formula, system, functional, remark, transition-state energy of a proton's move on adsorption (relative to the separated reactants) [eV]
"hydroxylated rutile SnO2(110), with 4.7 terminal OH and 4.7 bridging OH per nm²", "reaction O-H* + MoF6 → O-MoF5* + HF, 1.29 nm² cell", ωB97M-V//r²SCAN+rVV10, "r2SCAN+rVV10 missed its lab check on barriers; a lower path may exist; a proton moves first, over the path's highest saddle; sensitive to the slab's thickness", -0.38